DFT results

- amorphous In-Zn oxide (In:Zn = 1:2), O atom (bonded to 2 In and 2 Zn; 2.60 Å from the defect) at an O vacancy (charge +2; the missing O was bonded to 4 In; nearest metals In at 2.1 Å, In at 2.2 Å, In at 2.4 Å, In at 2.8 Å and Zn at 3.0 Å): DFT (r2SCAN) (remark: such values missed their lab check; a learned potential made the glass; includes a lasting rearrangement of the glass) ¹⁷O quadrupole coupling constant (C_Q) -3.51 MHz, quadrupolar asymmetry parameter η_Q 0.63
- a-In–Ga–Zn–O with cation ratio In:Ga:Zn = 4:1:1, O atom (bonded to 3 In and 1 Ga; 3.22 Å from the defect) at interstitial H (charge -1; as a hydroxyl; nearest metals In at 2.3 Å, Zn at 2.4 Å, In at 2.5 Å, Zn at 2.5 Å and In at 2.7 Å): HSE06 on r²SCAN geometries (remark: such values missed their lab check; a learned potential made the glass; it may ionize in a larger cell; metals trap two of the electrons, and in HSE06 such forms are almost never as stable as charge +1) ¹⁷O quadrupole coupling constant (C_Q) 3.14 MHz
- a-In–Ga–Zn–O with cation ratio In:Ga:Zn = 1:4:1, Ga atom (neighbours O at 1.88, 1.95, 1.96 and 2.21 Å; H at 1.53 Å; nearest metal Ga at 3.05 Å; 1.53 Å from the defect) at an O vacancy holding two H (charge 0; as two H on metals; the missing O was bonded to 1 In and 2 Ga; nearest metals Ga at 2.1 Å, Ga at 2.4 Å, In at 2.5 Å, Ga at 2.9 Å and Ga at 3.3 Å): LAK on r²SCAN geometries (remark: such values missed their lab check; a learned potential made the glass) ⁷¹Ga C_Q -28.5 MHz, quadrupolar asymmetry parameter η_Q 0.60
- the gas-phase reaction PH2(nPr) → PH2 + nPr: a collision-limit estimate on ωB97M(2)//PBE0-D3(BJ) (remark: not checked against measurements) upper limit of log10 k∞ (k∞ in s⁻¹) at 200 °C -13.8, upper limit of log10 k∞ (k∞ in s⁻¹) at 300 °C -8.0, upper limit of log10 k∞ (k∞ in s⁻¹) at 400 °C -4.0
- amorphous MoO3 surface bearing 4.1 OH groups per square nanometer, a model of the native oxide on Mo metal, reaction O-H* + MoO2Cl2 → O-MoO2Cl* + HCl at a full inhibitor layer of (dimethylamino)trimethylsilane (bound by SiMe3(NMe2) + H* → SiC3H9* + C2H7N; 2.7 per nm²), less one molecule per cell,, 1.46 nm² cell, gas at 10 Pa: transition-state theory on ωB97M-V//r²SCAN+rVV10 (remark: not checked against measurements; a structure isn't fully relaxed; from a constrained structure, not a true saddle; one patch of a glass that a learned potential made; with estimated vibrations) log10 of the net rate per site in s⁻¹ at 250 °C, for this reaction in the absence of competing ones -0.2, log10 of the net rate per site in s⁻¹ at 400 °C, for this reaction in the absence of competing ones -0.4, log10 of the net rate per site in s⁻¹ at 550 °C, for this reaction in the absence of competing ones -0.4
- α-GeTe (space group R3m), tellurium-site tin, in the growth that favours it most, with chemical potentials relative to the elements of -0.55 eV for Sn and -0.08 eV for Te: r²SCAN+rVV10 with HSE06 band edges (remark: not checked against measurements) formation energy at the VBM for charge state -2 2.02 eV, ΔH_f (E_F = E_VBM + E_g/2) 1.30 eV
- unsupported 8-cation-layer HfO2 (112) slab cleaved from the tetragonal P42/nmc phase, indexed on a 3.6 × 3.6 × 5.2 Å cell, 2×1 cell, bare: r²SCAN+rVV10 (remark: not checked against measurements; it may have no barrier to the lower form; only metastable) CN_eff (cation layer 1 from the surface, two-face average) 5.3, CN_eff (cation layer 2 from the surface, two-face average) 6.1, CN_eff (cation layer 3 from the surface, two-face average) 7.1, CN_eff (cation layer 4 from the surface, two-face average) 6.6
- amorphous InGaZnO4, O atom (neighbours Zn at 1.89 Å (which has 4 O), Zn at 1.91 Å (3 O), In at 2.07 Å (5 O); 2.46 Å from the defect) at an O vacancy (charge 0; the missing O was bonded to 1 In, 1 Ga and 1 Zn; nearest metals In at 1.4 Å, Ga at 1.6 Å, Zn at 2.3 Å, Zn at 2.8 Å and Zn at 3.0 Å): DFT (r2SCAN) (remark: such values missed their lab check; a learned potential made the glass) ¹⁷O quadrupole coupling constant (C_Q) 3.75 MHz, quadrupolar asymmetry parameter η_Q 0.35
- HCHO* → HCO* + H* on Mo(110): rev-vdW-DF2 (remark: not checked against measurements) reaction energy with each species adsorbed separately -0.46 eV
- bare Ru(0001), inhibitor layer of FC6H4NH2 (bound by FC6H4NH2 → C6H5NF* + ½ H2), 1.57 nm² cell: rev-vdW-DF2//r²SCAN+rVV10 (remark: r2SCAN+rVV10 missed its lab check on layers' densities and losses) saturation coverage θ_sat (filled until no sites remain or further molecules gain over 2.0 eV less than the first) 3.2 molecules per nm²
- β-Si3N4, silicon-site carbon neighboring silicon-site magnesium, charge -2, C1 symmetry, local vibrational mode: the 3rd highest of 3 found about its light atoms, mostly of atoms other than the defect's C, in a phonon gap: RPBE at r²SCAN's lattice (remark: its lab check passed, but had no case like this; further local modes may be missing) harmonic vibrational frequency 782 cm^-1
- NiAl(110) surface (space group Pm-3m), unreconstructed: LDA on rescaled PBEsol geometries (remark: not checked against measurements) γ_surf 1.89 J/m²
- an extra Li atom in hydrogenated amorphous silicon carbonitride (SiCN:H) with 39% H, charge 0, mean over cells: DFT (r2SCAN) (remark: not checked against measurements; the glass is a bond-switching model; charge or spin leaves the guest in some cells) ΔE‡ for 10 Å migration from the lowest-energy site 1.25 eV
- bare (110) face of RuAl, surface Ru atom (bonded to H, 6 Al and 4 Ru, and to C and Pt of the adsorbate; 0.2 Å above the adsorbate-free surface's top heavy atom) beside reacted Pt(MeCp)Me3 (split into C8H12Pt (on Al and Ru), CH3 (on Al and Ru) and H (on Ru)), coverage 1.00 per nm²: r²SCAN ΔSCF on r²SCAN+rVV10 geometries (remark: its lab check passed, but had no case like this; other products may be lower) Ru 3d5/2 binding energy shift relative to the substrate peak 0.61 eV, initial-state term of ΔE_B(Ru 3d5/2) relative to the substrate line 0.63 eV, Ru 3d5/2 final-state shift vs. the substrate line -0.02 eV
- zinc blende GaSb (space group F-43m), gallium-site aluminum, neutral, 1e20 defects/cm³: HSE06 (partly with r²SCAN force constants) + T-matrix and Boltzmann transport (remark: the same calculation in r2SCAN missed its lab check) κ_lat at 300 K with the defects modeled as pure mass disorder 37.1 W/(m K), lattice thermal conductivity at 300 K with defect scattering from force-constant changes only 40.2 W/(m K)
- TiN (space group Fm-3m), suspended (100)-oriented film, 4.02 nm in thickness,, 19 atomic layers: PBEsol on rescaled r²SCAN geometries (remark: not checked against measurements) energy ΔE above the bulk crystalline phase (T = 0 K) 0.043 eV/atom, surface excess energy based on nominal area at 0 K 1.48 J/m²